Crystal & Space group & Functional & Remark & Formation energy referenced to the P$\bar{6}$m2 phases of ZrAgAl and ZrAgGa [meV per atom] \\
\hline
ordered ZrAgAl$_{0.5}$Ga$_{0.5}$ & P$\bar{6}$m2, #187 & DFT-HSE06 & doubtful: the cell and its end members may not have kept one structure & 0.176 \\